Simulation summary

Within r2SCAN, Ruddlesden–Popper Sr$_4$V$_3$O$_{10}$ is found to have a modulus of rigidity (G) of 97 GPa and a Young modulus of 244 GPa.

In the lab, GaAs (F-43m) shows a shear modulus of 46.6 GPa and a Young's modulus of 116 GPa. Within r2SCAN+rVV10, wurtzite GaAs (space group P63mc) is found to have a modulus of rigidity (G) of 47 GPa and a Young modulus of 117 GPa.

Zn(OH)2 (space group P212121) was studied in r2SCAN+rVV10, where its modulus of rigidity (G) equals 16 GPa and its Young modulus equals 45 GPa.

Within r2SCAN, Ca1 Ge1 Mg1 O4 (space group Pnma, no. 62) is found to have a modulus of rigidity (G) of 55 GPa and a Young modulus of 139 GPa.

Na2SnSe3 (space group P21/c) was studied in r2SCAN+rVV10, where its modulus of rigidity (G) equals 9 GPa and its Young modulus equals 23 GPa.

Within r2SCAN, Ir1 N3 Sr3 (space group P6$_3$/m, no. 176) is found to have a modulus of rigidity (G) of 40 GPa and a Young modulus of 101 GPa.

Within r2SCAN+rVV10, Cu2InGaTe4 (space group I-4) is found to have a modulus of rigidity (G) of 24 GPa and a Young modulus of 64 GPa.

Si3P4 (space group I-42m) was studied in r2SCAN, where its modulus of rigidity (G) equals 57 GPa and its Young modulus equals 135 GPa.

Within r2SCAN, Ba3 Mo2 O8 (space group C2/c, no. 15) is found to have a modulus of rigidity (G) of 23 GPa and a Young modulus of 60 GPa.

Within r2SCAN, B3 La1 O10 Sr4 (space group Cm, no. 8) is found to have a modulus of rigidity (G) of 33 GPa and a Young modulus of 87 GPa.

Within r2SCAN+rVV10, Ag1 Bi2 Ni1 (space group P$\bar{3}$m1, no. 164) is found to have a modulus of rigidity (G) of 28 GPa and a Young modulus of 77 GPa.

Within r2SCAN+rVV10, Si1 Te1 (space group R$\bar{3}$m, no. 166) is found to have a modulus of rigidity (G) of 24 GPa and a Young modulus of 59 GPa.

ordered ZnSe$_{0.8}$S$_{0.2}$ (space group R3m, no. 160) was studied in r2SCAN, where its modulus of rigidity (G) equals 31 GPa and its Young modulus equals 81 GPa.

Experiment gives Co2Si (Pnma) a Young's modulus of 150 GPa. α-Co$_2$Si was studied in r2SCAN, where its modulus of rigidity (G) equals 117 GPa and its Young modulus equals 302 GPa.

Within r2SCAN, Co1 Fe14 Si1 (space group Cmmm, no. 65) is found to have a modulus of rigidity (G) of 76 GPa and a Young modulus of 199 GPa.

Cr4 Ge1 Se8 (space group F$\bar{4}$3m, no. 216) was studied in r2SCAN, where its modulus of rigidity (G) equals 27 GPa and its Young modulus equals 70 GPa.